Simulation summary

DFT-r2SCAN gives the (10-11) surface of samarium iridium boride (SmIr3B2) in P6/mmm, no. 191 (top layer Ir, then B and, on the other side, top layer B, then SmIr2) a surface energy γ̄ (mean of top and bottom surfaces) of 1.85 J/m^2 and a tensile surface stress averaged over both faces and all in-plane directions of 0.3 N/m.
DFT-HSE06 predicts that Ba vacancy in BaSiN2 in Cmce (remark: further charges may be stable) has an E(2-/-) - E_VBM of 0.49 eV and an E_CBM - E(2-/-) of 3.63 eV.
DFT-HSE06 predicts that silver scandium iodide (AgScI4) in P2/m, no. 10 has a computed 1L band gap of 1.90 eV.
r2SCAN+rVV10 gives the (111) surface of orthorhombic TlI (top layer Tl, then I) a surface energy of 0.22 J/m^2.
DFT-r2SCAN predicts that Al and Y on each other's sites in yttrium aluminum nitride (YAl7N8) in Cm, no. 8 (charge: 0) has a formation energy of a close antisite pair of -1.86 eV.
r2SCAN with HSE06 band edges predicts that F on S's site in BiRhS in P213 (in the growth that favours it most) (remark: further charges may be stable) has an E_form at the VBM (q = +1) of 0.79 eV and an E_form at the VBM (q = 0) of 1.72 eV.
DFT-r2SCAN gives In_i diffusion in beryllium oxide (BeO) in P63mc, no. 186 (wurtzite, triply positive) (remark: In r2SCAN a form with the displaced host atom further from the guest, or the host further rearranged, lies up to 0.2 eV below the lowest compact form) a ΔEm for migration in the (0 0 1) plane of 2.36 eV and an Em (3D, upper bound) of 2.41 eV.
DFT-r2SCAN gives ZnBeGe2As4 in I-4, no. 82 a formation energy of -0.23 eV per atom.
r2SCAN+rVV10 with HSE06 band edges gives oxygen replacing selenium in Sb4P6Se18 in P21/c, no. 14 (site 4e at 0.43 0.14 0.38) (remark: further charges may be stable) a number of unpaired spins in charge state +1 of 1, a number of unpaired spins in charge state 0 of 0.00 and a number of unpaired spins in charge state -2 of 0.00.
r2SCAN with HSE06 band edges gives a magnesium-on-zinc antisite in ZnMg2SeS2 in Cmc21, no. 36 (in the growth that favours it most) an E_form at the VBM (q = 0) of -0.09 eV.
DFT-HSE06 gives the (110) surface of copper indium gallium telluride (Cu2InGaTe4) in I-4, no. 82 (top layer CuInTe2, then Te, from the bulk band edges) a valence band maximum below the vacuum level of 5.15 eV.
DFT-HSE06 gives nitrogen replacing oxygen in clinopyroxene ZnSiO3 (site 8f at 0.14 0.47 0.47) an E(0/+) - E_VBM of 0.92 eV, a donor ionization energy (0/+) of 4.62 eV, an acceptor ionization energy (-/0) of 2.27 eV and an E_CBM - E(-/0) of 3.28 eV.
DFT-r2SCAN predicts that the (011) surface of barium silver silicide (Ba2AgSi3) in Fddd, no. 70 (top layer Ag, then Si) has an outward relaxation of surface Ag atoms relative to the slab center of -0.42 angstrom.
r2SCAN with HSE06 band edges gives Cr on Ti's site in Ba2Ti4O9F2 in C2/m (site 4i at 0.17 0 0.23) (remark: further charges may be stable) a number of unpaired spins in charge state +2 of 0.00, a number of unpaired spins in charge state +1 of 1, a number of unpaired spins in charge state 0 of 2 and a number of unpaired spins in charge state -1 of 3.
DFT-HSE06 gives a pair made of calcium replacing aluminum and lanthanum replacing aluminum in α-Al2O3 (remark: shallow levels aren't counted) a most positive stable charge state of 2 e and a q_min (most negative stable charge) of -1 e.
DFT-r2SCAN predicts that a dilute Zn solute in barium iridium silicide (BaIr2Si2) in P21/c, no. 14 (remark: it replaces Si; with a chemical potential of -1.85 eV for the replaced atom) has a solution energy E_sol (elemental solute reference) of -0.20 eV.
DFT-r2SCAN gives the (110) surface of nickel aluminum boride (Ni20AlB14) in Fm-3m, no. 225 (top layer Ni6AlB6, then 2 B) an E_vac − EF of 4.74 eV.
DFT-r2SCAN predicts that the Mg-Pd-Au compound Mg4Pd3Au in R-3m, no. 166 has a formation energy of -0.69 eV per atom.
r2SCAN+rVV10 gives the (012) surface of barium copper indium nitride (Ba14Cu2In4N7) in P2/m, no. 10 (top layer Ba, then Ba, Ba and BaN) an E_vac − EF of 2.42 eV.
DFT-r2SCAN gives the (110) surface of Ti-Sn compound Ti3Sn in Cmcm, no. 63 (top layer Ti, then Sn) an E_vac − EF of 4.08 eV.
r2SCAN+rVV10 predicts that the (001) surface of C9H8MnO6 in P21, no. 4 (top layer 2 H (out of C2H3), then 2 C (out of C2H), CH, C, H (out of C2H), C2H (out of C2H3) and CHO) has a work of cleavage of 20.0 meV/Å² and a tensile surface stress τ averaged over in-plane directions of 0.1 N/m.
r2SCAN+rVV10 with HSE06 band edges predicts that Br on Se's site in GeSe2 in Fdd2 (site 16b at 0.09 0.23 0.09, in the growth that favours it most) has an E_form at the VBM (q = +1) of -0.18 eV, an E_form at the VBM (q = 0) of 1.12 eV and an E_form at the VBM (q = -1) of 2.61 eV.
r2SCAN+rVV10 predicts that the (010) surface of bismuth indium sulfide (Bi4InS7) in Cm, no. 8 (top layer Bi4InS7, then Bi4InS7) has an outward relaxation of surface In atoms relative to the slab center of -0.35 angstrom.
DFT-r2SCAN gives the (111) surface of Heusler AlVNi2 (top layer V, then Ni and, on the other side, top layer Ni, then Al) a surface energy γ̄ (mean of top and bottom surfaces) of 2.55 J/m^2 and a tensile surface stress averaged over both faces and all in-plane directions of 1.6 N/m.